- Si0.5Ge0.5(100)-(2×1), with one H on each dimer atom, reaction Si-H* + aniline → Si-NHPh* + H2, 1.22 nm² cell, gas at 10 Pa: transition-state theory on r2SCAN+rVV10 (remark: not checked against measurements; one random arrangement of the alloy) log10 of the pre-exponential of the product desorption step in s⁻¹ at 250 °C 12.6, decadic logarithm of the rate constant for release of the gaseous product from the surface in s⁻¹ at 250 °C 13.0
- O-covered TiN(111) (1 ML O in the sites the next N layer would occupy), 1/3 of the O carrying H, reaction OH* + BuSH → SBu* + H2O (BuSH = butanethiol), 0.93 nm² cell, gas at 10 Pa: transition-state theory on r2SCAN+rVV10 (remark: not checked against measurements) log10 of the pre-exponential of the product desorption step in s⁻¹ at 250 °C 12.3, decadic logarithm of the rate constant for release of the gaseous product from the surface in s⁻¹ at 250 °C 12.7
- methylated amorphous SiO2 (a model of SiOCH), with 2.8 Si-CH3 and 1.4 OH per nm², reaction O-H* + Si2H6 → O-SiH2(SiH3)* + H2, 1.45 nm² cell, gas at 10 Pa: transition-state theory on r2SCAN+rVV10 (remark: not checked against measurements; one patch of a glass that a learned potential made; the slab may have a lower form) log10 of the pre-exponential of the product desorption step in s⁻¹ at 250 °C 12.5, decadic logarithm of the rate constant for release of the gaseous product from the surface in s⁻¹ at 250 °C 12.9
- β-Si₃N₄(0001) surface terminated with 6.0 Si-H and 6.0 NH groups per nm², reaction Si-H* + aniline → Si-NHPh* + H2, 1.50 nm² cell, gas at 10 Pa: transition-state theory on r2SCAN+rVV10 (remark: not checked against measurements) log10 of the pre-exponential of the product desorption step in s⁻¹ at 250 °C 12.9, decadic logarithm of the rate constant for release of the gaseous product from the surface in s⁻¹ at 250 °C 12.9